DFT-r2SCAN run on Cu₄SiP₈ (I4₁/a) (remark: without LO-TO splitting) finished: top optical phonon = 514 cm⁻¹
DFT-r2SCAN run on zinc titanium nitride (ZnTiN₂) (I4̄2d) (remark: without LO-TO splitting) finished: top optical phonon = 771 cm⁻¹
r2SCAN+U run on CrBa₂O₄ (Pnma) (remark: has imaginary modes; without LO-TO splitting) finished: top optical phonon = 777 cm⁻¹
DFT-r2SCAN run on η-Sn₄Au (Ccce) (remark: without LO-TO splitting) finished: top optical phonon = 137 cm⁻¹
DFT-r2SCAN run on Sm2TiO5 (Pnma) (remark: without LO-TO splitting) finished: top optical phonon = 852 cm⁻¹
DFT-r2SCAN run on cesium scandium molybdate (CsScMo₂O₈) (P3̄m1) (remark: without LO-TO splitting) finished: top optical phonon = 986 cm⁻¹
r2SCAN+rVV10 run on MnRb₂S₂ (Ibam) (remark: without LO-TO splitting) finished: top optical phonon = 306 cm⁻¹
DFT-r2SCAN run on Nb₇LaO₁₉ (P321) (remark: without LO-TO splitting) finished: top optical phonon = 978 cm⁻¹
DFT-r2SCAN run on VGa₃O₇ (R3m) (remark: without LO-TO splitting) finished: top optical phonon = 1014 cm⁻¹
r2SCAN+rVV10 run on MoO2Cl2·H2O (Pmn21) (remark: without LO-TO splitting) finished: top optical phonon = 3716 cm⁻¹
DFT-r2SCAN run on strontium pyroantimonate weberite (remark: without LO-TO splitting) finished: top optical phonon = 776 cm⁻¹
r2SCAN+rVV10 run on V₂CaO₂F₈ (C2/m) (remark: has imaginary modes; without LO-TO splitting) finished: top optical phonon = 1129 cm⁻¹
DFT-r2SCAN run on Sc₄BCl₆ (Pbam) (remark: without LO-TO splitting) finished: top optical phonon = 556 cm⁻¹
r2SCAN+rVV10 run on AuLiI₄ (P2₁/c) (remark: without LO-TO splitting) finished: top optical phonon = 232 cm⁻¹
DFT-r2SCAN run on AlCmO₃ (R3̄c) (remark: without LO-TO splitting) finished: top optical phonon = 762 cm⁻¹
r2SCAN+U run on MnSr₂AsO₆ (I4/m) (remark: without LO-TO splitting) finished: top optical phonon = 757 cm⁻¹
r2SCAN+U run on SnFeMgF₆ (C2) (remark: has imaginary modes; without LO-TO splitting) finished: top optical phonon = 452 cm⁻¹
DFT-r2SCAN run on Al₂GaScO₆ (C2/c) (remark: without LO-TO splitting) finished: top optical phonon = 812 cm⁻¹
DFT-r2SCAN run on Y5Si4 (Pnma) (remark: without LO-TO splitting) finished: top optical phonon = 350 cm⁻¹
r2SCAN+U run on SrFe(SeO4)2 (P-1) (remark: without LO-TO splitting) finished: top optical phonon = 893 cm⁻¹
DFT-r2SCAN run on Ca2Bi2O7 (Imma) (remark: has imaginary modes; without LO-TO splitting) finished: top optical phonon = 741 cm⁻¹
r2SCAN+rVV10 run on potassium hexabromoosmate (K₂OsBr₆) (I4/mmm) (remark: has imaginary modes; without LO-TO splitting) finished: top optical phonon = 230 cm⁻¹
r2SCAN+rVV10 run on HgSnSe (Cmme) (remark: has imaginary modes; without LO-TO splitting) finished: top optical phonon = 146 cm⁻¹
DFT-r2SCAN run on WMn₂Se₄ (P1) (remark: without LO-TO splitting) finished: top optical phonon = 294 cm⁻¹